Computed values

Within r2SCAN+rVV10//rev-vdW-DF2, the elementary step AlH(CH3)2* + IrCl(CO)3* → AlH(CH3)2Cl* + Ir(CO)3* on Al/Ir-terminated IrAl(110) (remark: the same calculation in rev-vdW-DF2 missed its lab check; a bond is so stretched that an adsorbate may be little more than its pieces; the barrier may be far too high, as the path may not begin at the reactant's lowest pose; only an estimate, as no saddle converged) is found to have an activation barrier with respect to the separately adsorbed reactants of 0.64 eV.
substitutional I at the Nb site 0.7 Å below the Si-terminated NbSi2(10-12) surface (optimized geometry has I off its nominal site) was studied in BEEF-vdW on rescaled rev-vdW-DF2 geometries (remark: the same calculation in rev-vdW-DF2 missed its lab check on pure metals; a host atom moved far off its site), where its E_f(I_Nb) vs. HI(g) − 0.5 H2(g) and solid Nb equals 0.56 eV.
Within B2GP-PLYP-D3(BJ)//ωB97X-D3(BJ), the reaction SiHFI(g) + e⁻ → SiHI(g) + F⁻(g) (remark: not checked against measurements) is found to have a thermodynamic threshold (T = 0 K) of 1.72 eV.
Within r2SCAN on r2SCAN+rVV10 geometries, reacted SiH2I2 (split into SiH (on Rh), H (on Rh) and 2 × I (on Rh)) on clean Rh(111) surface (adsorbed at an areal density of 1.01/nm²) (remark: other products may be lower) is found to have a work function after adsorption of 4.56 eV.
Within PBEsol on rescaled r2SCAN geometries, a self-supporting film (orientation (112), thickness 0.65 nm) of tantalum monophosphide in I41md, tetragonal (Ta-terminated upper face, dissimilar lower face, 6 atomic layers) (remark: not checked against measurements) is found to have an excess energy with respect to bulk at 0 K of 0.763 eV/atom and an excess energy normalized by the nominal surface area at 0 K of 2.56 J m⁻².
Within r²SCAN, interstitial S in ruthenium monosilicide in Pm-3m, cubic (lowest-energy site, S coordinated by 2 Si and 4 Ru) (remark: rough, from a coarse k-mesh) is found to have a V_rel of 25.0 Å3.
Si-site Al in disilicon dinitride oxide in Cmc21, orthorhombic (in the q = -1 charge state) was studied in r²SCAN, where its QTAIM charge of a single N atom 3.5 Å away from the defect centre equals -2.31 e.
Within a mean-field microkinetic model on r2SCAN+rVV10//rev-vdW-DF2 (worse than guessing on published processes), thermal-mode ALD Ru on Ru(0001) (precursor: Ru(CH2CHCHCH2)(CO)3, co-reactant: N2O) (doses: 10 Pa for 2 s then 100 Pa for 10 s, with 5 s purges) (remark: this model missed its lab check; the precursor already loosens a ligand as it lands; the model has no sink for the precursor's carbon, so any that stays limits growth; self-limited growth) is found to have a net Ru loading per cycle at T = 400 °C of 4.2 atoms/nm².